Simulation summary

The etch step (*CH2)SiF3 + H2O(g) → *CH3 + SiF3(OH)(g) (H2O breaking the last Si-C back bond) on hydroxylated (101) face of α-cristobalite (SiO2) bearing 4.9 Q³ silanols per nm² (1.63 nm² cell) was studied in r2SCAN+rVV10, where its Si-O distance at the transition state (a bond that the reaction forms) equals 1.74 Å, its C-H distance at the transition state (a bond that the reaction forms) equals 1.37 Å, its oxygen–hydrogen separation in the transition state for the bond that breaks equals 1.24 Å, its silicon–carbon separation in the transition state for the bond that breaks equals 2.17 Å and its lower bound on the wavenumber of the unstable (imaginary) mode at the TS equals 1209 cm⁻¹.